At the r2SCAN+rVV10 level, w-AlN:Y with Y at 25% of cation sites, filling adjacent (0001) cation layers successively (relaxed lattice, Al$_{36}$Y$_{12}$N$_{48}$ simulation cell) (remark: the cell is held, and may deform if free) shows an effective polar phonon frequency (perpendicular to c) of 548 cm-1 and an effective polar phonon frequency (along c) of 557 cm-1.

According to r2SCAN+rVV10, tetragonal (P42/nmc) Hf0.5Zr0.5O2 with Mg on 3.12% of the cation sites, compensating vacancies on 1.56% of the O sites and uncompensated vacancies on 3.12% of the O sites (stress-free, one quasi-random Zr16Hf15MgO61 cell) (remark: the tetragonal cell is distorted, and is tetragonal only on average; the cell is held, and may deform if free) has an effective polar phonon frequency of 245 cm-1.